First-principles data

Task: estimate the GGA-PBEsol result for anatase TiO2 with 4 Ta for Ti and 1 Ti vacancy in 12 formula units (lowest arrangement found, stress-free, space group P1, the ideal anatase cell's axes a ≤ b, single domain at 0 K and fixed strain) (remark: the same calculation in r2SCAN+rVV10 missed its lab check).
Answer: directionally averaged static relative permittivity ε<sub>r</sub> 47.5, total (electronic + ionic) dielectric constant along a 59.6, static permittivity ε<sub>b</sub> 60.1 and static relative permittivity along the c axis 22.6

Task: estimate the GGA-PBEsol result for polar orthorhombic (Pca21) Hf0.5Zr0.5O2 with uncompensated vacancies on 3.12% of the O sites ((111) film at 0% biaxial strain, one quasi-random Hf16Zr16O62 cell) (remark: not checked against measurements).
Answer: mean static dielectric constant at fixed strain 24.2, static relative permittivity ε<sub>r</sub> along the film normal at constant strain 24.2, ε<sub>∞</sub> (mean) 5.81, static dielectric constant along the long a axis at fixed strain 21.7, constant-strain static dielectric constant, b-axis component 26.5 and static dielectric tensor component ε<sub>33</sub> at fixed strain, with 3 along the polar axis c 24.4